First-principles data

Task: estimate the PW6B95-D3(BJ)//ωB97X-D3(BJ) result for the homogeneous gas reaction in which AlCl3 and BH3 swap ligands to yield AlHCl2 and BH2Cl (remark: not checked against measurements).
Answer: enthalpy of reaction at 298 K 42.8 kJ/mol

Task: estimate the PBE0-D3(BJ)//ωB97X-D3(BJ) result for the silyl-transfer reaction Al(CH3)3 + SiH2Cl2 → Al(SiHCl2)(CH3)2 + CH4 in the gas phase (remark: not checked against measurements).
Answer: enthalpy of reaction at 298 K -17.9 kJ/mol

Task: estimate the ωB97M(2)//PBE0-D3(BJ) result for the gas-phase reaction YF3 + H2O → YF2(OH) + HF (remark: not checked against measurements).
Answer: reaction enthalpy at 298 K 53.1 kJ/mol

Q: What does ωB97M-V//PBE0-D3(BJ) give for the gas-phase reaction Cu(acac)2 → Cu(acac) + acac (acac: acetylacetonate) (remark: not checked against measurements)?
A: The reaction enthalpy at 298 K is 292.8 kJ/mol.

Task: estimate the PBE0-D3(BJ) result for the gas-phase reaction Ti(CH3)Cl3 → TiCl3 + CH3.
Answer: reaction enthalpy at 298 K 213.1 kJ/mol and ΔS_reaction (T = 298 K, P = 1 bar) 154 J/(mol K)

Q: What does ωB97M(2)//PBE0-D3(BJ) give for the gas-phase reaction CH3CH(CH3)CH3 → CH3C(CH2)CH3 + H2 (remark: not checked against measurements)?
A: The reaction enthalpy at 298 K is 123.6 kJ/mol.

Task: estimate the ωB97M-V//PBE0-D3(BJ) in PySCF result for the gas-phase reaction SiMe2(OMe)2 + H2O → SiMe(OH)(OMe)2 + CH4.
Answer: reaction enthalpy at 298 K -112.2 kJ/mol

Q: What does ωB97M-V//ωB97X-D3(BJ) give for the homogeneous gas reaction in which ScCl3 and SiH2I2 swap ligands to yield ScCl2I and SiH2ClI (remark: not checked against measurements)?
A: The enthalpy of reaction at 298 K is -2.1 kJ/mol, the reaction Gibbs energy ΔrG at 100 °C and 1 bar is -7.0 kJ/mol, the reaction Gibbs energy ΔrG at 200 °C and 1 bar is -8.3 kJ/mol, the reaction Gibbs energy ΔrG at 300 °C and 1 bar is -9.6 kJ/mol and the reaction Gibbs energy ΔrG at 400 °C and 1 bar is -10.8 kJ/mol.

Q: What does ωB97M(2)//PBE0-D3(BJ) give for the gas-phase reaction TiEt(NMe2)3 → TiH(NMe2)3 + C2H4 (remark: not checked against measurements)?
A: The reaction enthalpy at 298 K is 117.8 kJ/mol.

Task: estimate the CCSD(T)//ωB97X-D3(BJ) result for vapor-phase SiH4 addition to MoOF4 producing MoH(SiH3O)F4 (remark: not checked against measurements).
Answer: enthalpy of reaction at 298 K 53.5 kJ/mol

Q: What does ωB97M(2)//PBE0-D3(BJ) give for the gas-phase reaction Ti(NMe2)(OMe)3 → TiH(OMe)3 + MeN=CH2 (remark: not checked against measurements)?
A: The reaction enthalpy at 298 K is 186.7 kJ/mol.

Task: estimate the PW6B95-D3(BJ)//ωB97X-D3(BJ) result for the gas-phase abstraction NiCl2 + H → NiCl + HCl (remark: the same calculation in ωB97M-V missed its lab check on transition metals' reaction enthalpies).
Answer: enthalpy of reaction at 298 K -77.4 kJ/mol

Task: estimate the PBE0-D3(BJ)//ωB97X-D3(BJ) result for the homogeneous gas reaction in which Nb(CH3O)5 and Si2H6 swap ligands to yield NbH(CH3O)4 and CH3OSiH2SiH3 (remark: not checked against measurements).
Answer: enthalpy of reaction at 298 K 39.2 kJ/mol

Task: estimate the r2SCAN-D4//PBE0-D3(BJ) result for the gas-phase reaction ZnH2 + H2O → ZnH(OH) + H2 (remark: not checked against measurements).
Answer: reaction enthalpy at 298 K -44.5 kJ/mol

Task: estimate the ωB97M(2)//PBE0-D3(BJ) result for the gas-phase reaction GeMe3(nBu) → GeHMe3 + C4H8 (C4H8: 1-butene) (remark: not checked against measurements).
Answer: reaction enthalpy at 298 K 110.0 kJ/mol

Q: What does ωB97M-V//PBE0-D3(BJ) give for the gas-phase reaction CH3NCCH2 → CH2CN + CH3?
A: The reaction enthalpy at 298 K is 228.2 kJ/mol.

Q: What does PBE0-D3(BJ)//ωB97X-D3(BJ) give for the gas-phase reaction CH3CH2SH + Si(OCH3)(OSiH3)3 → CH3OH + Si(OSiH3)3(SCH2CH3) (second reactant: a molecular model of a methoxy group; surface modeled: silica) (remark: not checked against measurements)?
A: The enthalpy of reaction at 298 K is 47.8 kJ/mol.

Q: What does r2SCAN-D4//ωB97X-D3(BJ) give for the gas-phase reaction Ru(cyclo[CHCHCHCHN])(EtCp) + Si(OH)(OSiH3)3 → Ru(EtCp)(OH) + Si(OSiH3)3(cyclo[NCHCHCHCH]) (second reactant: a molecular model of a lone silanol; surface modeled: silica) (remark: not checked against measurements)?
A: The enthalpy of reaction at 298 K is 203.8 kJ/mol.

Task: estimate the optB88-vdW//PBE0-D3(BJ) result for the gas-phase reaction Al(N(CH3)2)3 → Al(N(CH3)2)2 + N(CH3)2 (remark: not checked against measurements).
Answer: reaction enthalpy at 298 K 361.0 kJ/mol

Task: estimate the r2SCAN+rVV10//PBE0-D3(BJ) result for the gas-phase reaction CH2CHCHCHCCH → CH2CHCCCCH + H2 (remark: not checked against measurements).
Answer: reaction enthalpy at 298 K 172.3 kJ/mol

Task: estimate the rev-vdW-DF2//PBE0-D3(BJ) result for the gas-phase reaction CH3C(CH2)NC(CH3)NC(CH3)CH3 → CH3C(CH2)NCCH3 + CH3C(CH3)N (remark: not checked against measurements).
Answer: reaction enthalpy at 298 K 323.7 kJ/mol

Q: What does r2SCAN-D4//PBE0-D3(BJ) give for the gas-phase reaction InMe2(dmp) + H2O → InMe2(OH) + NMe2Pr (dmp: 3-dimethylaminopropyl) (remark: not checked against measurements)?
A: The reaction enthalpy at 298 K is -10.1 kJ/mol.

Q: What does PW6B95-D3(BJ)//ωB97X-D3(BJ) give for the gas-phase protolysis GeH4 + HCl → GeH3Cl + H2?
A: The enthalpy of reaction at 298 K is -56.5 kJ/mol.

Q: What does PW6B95-D3(BJ)//ωB97X-D3(BJ) give for the gas-phase silylation TiCpCl3 + Si2H6 → Ti(SiH3)CpCl2 + SiH3Cl (remark: not checked against measurements)?
A: The enthalpy of reaction at 298 K is 46.7 kJ/mol.